First-principles data

crystal & symmetry & functional & ⟨mh*⟩ parallel to the layers (r²SCAN) [m0] \\
\hline
Sn4Ge4SeS7 & P21 & DFT (r2SCAN) & 0.26 \\